Simulation summary

| Crystal | Case | Theory | Remark | Result |
|---|---|---|---|---|
| amorphous InGaZnO4 | Ga atom (bonded to 4 O; 3.22 Å from the defect) at an O vacancy holding one H (charge -1; as H on metal; the missing O was bonded to 1 Ga and 2 Zn; nearest metals Ga at 1.7 Å, Zn at 1.9 Å, Zn at 2.1 Å, Ga at 3.2 Å and Ga at 3.6 Å) | DFT-r2SCAN | such values missed their lab check; a learned potential made the glass; it may ionize in a larger cell; metals trap two of the electrons, and in HSE06 such forms are almost never as stable as charge +1 | nuclear quadrupole coupling constant C_Q of ⁷¹Ga -28.3 MHz; quadrupolar asymmetry parameter ηQ 0.29 |
| amorphous SiO2 with 4.1 OH per nm² | band of the Si-O stretch of OH bonded to Si (mixed with the motion of the slab's own bonds; the higher in wavenumber of 2 such; one mode per cell) at the reacting site before the step O-H* + SiH2I2 → O-SiH2I* + HI, 1.5 nm² cell | DFT-PBEsol | not checked against measurements; one small patch, and a learned potential made the glass; rough, from few k-points | per-cell infrared absorption intensity summed over x and y in the surface plane 29 km/mol |
| Rh atom occupying an W site in amorphous W36Si14N50 | mean over sites | RPBE on r²SCAN geometries | not checked against measurements; a learned potential made the glass; the glass settled further at some sites | energy of substitution with Rh and W chemical potentials taken from the bulk elements -0.14 eV |
| COOH adsorbate on Ir(211) | - | RPBE//rev-vdW-DF2 | the same calculation in rev-vdW-DF2 missed its lab check | ΔEf (vs. H2O(g), CH4(g), H2(g)) 1.33 eV |
| H-covered Si(001)-2×1 | band of the Ge-H stretch of GeH2 bonded to two Si (the lower in wavenumber of 2 such; one mode per cell) at the reacting site before the step H* + H* → H2(g) (with one atom from each of two neighbouring top atoms that aren't dimerised (SiH-H and GeH-H); each site atom also has an outer H), 2.4 nm² cell | r²SCAN+rVV10 | not checked against measurements; this method's intensities are noisy on Si and Ge, and weak ones by twofold or more | surface-normal component of the infrared intensity per cell 8.1 km/mol |
| BHOH* → BH* + OH* on Ru(0001) | - | rev-vdW-DF2 | not checked against measurements; a bond is so stretched that an adsorbate may be little more than its pieces | reaction energy for separately adsorbed reactants and products 0.92 eV |
| amorphous In-Zn oxide (In:Zn = 1:3) | In atom (bonded to 6 O; 2.58 Å from the defect) at interstitial H (charge -1; as a hydroxyl; nearest metals Zn at 2.2 Å, Zn at 2.3 Å, In at 2.5 Å, In at 2.6 Å and In at 2.6 Å) | DFT-r2SCAN | not checked against measurements; a learned potential made the glass; it may ionize in a larger cell; metals trap two of the electrons, and in HSE06 such forms are almost never as stable as charge +1; includes a lasting rearrangement of the glass; without the cell's charged background, about 0.2 eV higher per unit of positive charge; with the core hole its sign may differ | In 1s XPS binding energy shift (initial-state approximation) referenced to the mean of all In sites in the defect-free film -0.07 eV; defect-induced initial-state shift in the In 1s binding energy of the same atom -0.04 eV |
| the reaction Mo(CH2CHCH2)Cp(CO)2(g) + 1/3 CH3OH(g) → Mo(s) + 8/3 CH2CCH2(g) + 1/3 HCHO(g) + 2 CO(g) | - | CCSD(T) with measured sublimation enthalpies | - | ΔH_rxn(298 K) 4.68 eV |